First-principles data

Q: What does PBE0-D3(BJ)//ωB97X-D3(BJ) give for the gas-phase dissociative ionization e⁻ + HfCl4(py) → HfCl4 + pyridine⁺ + 2 e⁻ (py: pyridine) (remark: not checked against measurements)?
A: The thermochemical threshold at 0 K is 9.93 eV.

Task: estimate the ωB97M-V//ωB97X-D3(BJ) result for the gas-phase dissociative electron attachment e⁻ + AlH2(SH) → AlH2 + SH⁻ (remark: not checked against measurements).
Answer: thermochemical threshold at 0 K 1.92 eV

Q: What does PBE0-D3(BJ)//ωB97X-D3(BJ) give for the polar dissociation of an isolated Co(CO)3(NO) molecule to Co(CO)3⁺ and NO⁻ by electron impact (remark: not checked against measurements)?
A: The thermochemical threshold at 0 K is 8.84 eV.

Task: estimate the PBE0-D3(BJ)//ωB97X-D3(BJ) result for the gas-phase ion-pair formation e⁻ + SnMe3(SiCl3) → SnMe3⁺ + SiCl3⁻ + e⁻ (remark: not checked against measurements).
Answer: thermochemical threshold at 0 K 6.46 eV

Task: estimate the B2GP-PLYP-D3(BJ)//ωB97X-D3(BJ) result for the reaction CHClBr2(g) + e⁻ → CHBr2(g) + Cl⁻(g) (remark: not checked against measurements).
Answer: thermochemical threshold at 0 K -0.40 eV

Task: estimate the ωB97M-V//ωB97X-D3(BJ) result for the gas-phase dissociative electron attachment e⁻ + ZrEtCl → ZrEt⁻ + Cl (remark: not checked against measurements; a ground state's spin is unsure).
Answer: thermochemical threshold at 0 K 4.66 eV

Q: What does PBE0-D3(BJ)//ωB97X-D3(BJ) give for the gas-phase dissociative ionization e⁻ + MoCpCl2 → MoCl2⁺ + Cp + 2 e⁻ (remark: not checked against measurements)?
A: The thermochemical threshold at 0 K is 12.38 eV.

Task: estimate the B2GP-PLYP-D3(BJ)//ωB97X-D3(BJ) result for dissociative ionization of gaseous PtBr2 into PtBr + Br⁺ + 2 e⁻ by electron impact (remark: not checked against measurements).
Answer: thermochemical threshold at 0 K 14.73 eV

Q: What does ωB97M-V//ωB97X-D3(BJ) give for dissociative ionization of gaseous AlCl2(NCO) into AlCl(NCO) + Cl⁺ + 2 e⁻ by electron impact (remark: not checked against measurements)?
A: The thermochemical threshold at 0 K is 18.09 eV.

Q: What does B2GP-PLYP-D3(BJ)//ωB97X-D3(BJ) give for the gas-phase ion-pair formation e⁻ + SiF4(NHMe2) → SiF4⁻ + HNMe2⁺ + e⁻ (remark: not checked against measurements)?
A: The thermochemical threshold at 0 K is 9.10 eV.

Q: What does r²SCAN-D4//ωB97X-D3(BJ) give for the gas-phase ion-pair formation e⁻ + MoPhF5 → MoF5⁻ + Ph⁺ + e⁻ (remark: not checked against measurements)?
A: The thermochemical threshold at 0 K is 7.01 eV.

Q: What does PBE0-D3(BJ)//ωB97X-D3(BJ) give for the gas-phase dissociative electron attachment e⁻ + Ge(tBu)Cl3 → GeCl3 + tBu⁻ (remark: not checked against measurements)?
A: The thermochemical threshold at 0 K is 3.19 eV.

Q: What does B2GP-PLYP-D3(BJ)//ωB97X-D3(BJ) give for dissociative ionization of gaseous RuF3(NH2) into RuF2(NH2) + F⁺ + 2 e⁻ by electron impact (remark: not checked against measurements; a ground state's spin is unsure)?
A: The thermochemical threshold at 0 K is 20.78 eV.

Q: What does ωB97M-V//ωB97X-D3(BJ) give for the gas-phase dissociative ionization e⁻ + Si(CH2SiMe3)(OMe)3 → Si(CH2SiMe3)(OMe)2 + OCH3⁺ (rearranged) + 2 e⁻ (remark: not checked against measurements)?
A: The thermochemical threshold at 0 K is 12.44 eV.

Task: estimate the r²SCAN-D4//ωB97X-D3(BJ) result for dissociative ionization of gaseous CH2F2 into CH2F + F⁺ + 2 e⁻ by electron impact.
Answer: thermochemical threshold at 0 K 22.46 eV

Q: What does CCSD(T)//ωB97X-D3(BJ) give for the gas-phase EI fragmentation of InH3(OH2) giving [InH3]⁺ (a loose complex of fragments) + H2O + 2e⁻ (remark: not checked against measurements)?
A: The thermochemical threshold at 0 K is 10.04 eV.